zinc monoselenide by r2SCAN -> formation energy -0.85 eV per atom; vs measured: formation enthalpy -38 kcal/mol (298 K)
SrTeS3 (Pna21) by r2SCAN -> formation energy -0.99 eV per atom
rock salt lutetium monoselenide (Fm-3m) by r2SCAN -> formation energy -1.75 eV per atom
As2Ni2O8Sr (R-3) by r2SCAN+U -> formation energy -1.81 eV per atom
S2SiY3 (Immm) by r2SCAN -> formation energy -1.88 eV per atom
Ni2GaAs (P21/c) by r2SCAN -> formation energy -0.33 eV per atom
holmium nickel oxide perovskite (Pnma) by r2SCAN -> formation energy -2.57 eV per atom
ordered W0.5Mo0.5O2 (P-1) by HSEsol -> formation energy -2.00 eV per atom
Ba3Cr2WO9 (P63/mmc) by r2SCAN -> formation energy -2.85 eV per atom
irarsite (AsIrS) (P213) by r2SCAN -> formation energy -0.70 eV per atom
Cu2Ga2STe3 (C2) by HSE06+D3 -> formation energy -0.41 eV per atom
Cl6Li3Tl (R3) by r2SCAN -> formation energy -1.58 eV per atom
Sr2BN2F (Pnma) by r2SCAN+rVV10 -> formation energy -2.09 eV per atom
AgInS4Sn (Imma) by r2SCAN -> formation energy -0.56 eV per atom
Al5Si (Cmmm) by r2SCAN -> formation energy 0.10 eV per atom
L12 Ni3Ge (Pm-3m) by r2SCAN -> formation energy -0.24 eV per atom; vs measured: formation enthalpy -117 kJ/mol, or -0.303 eV/atom
FeCo3Ge (R-3m) by r2SCAN -> formation energy -0.13 eV per atom
dimanganese arsenide (P4/nmm) by r2SCAN -> formation energy -0.36 eV per atom
Nb3Mo2 (I4/mmm) by r2SCAN -> formation energy -0.12 eV per atom
Ba2CuO2Cl (R-3m) by r2SCAN+rVV10 -> formation energy -2.38 eV per atom
IrMn5 (Cmmm) by r2SCAN -> formation energy -0.23 eV per atom
CaNbO4 (P-1) by r2SCAN -> formation energy -2.88 eV per atom
cesium trifluoromethanolate (P21/c) by r2SCAN -> formation energy -2.15 eV per atom
NiO4Ta (I41md) by r2SCAN+U -> formation energy -2.21 eV per atom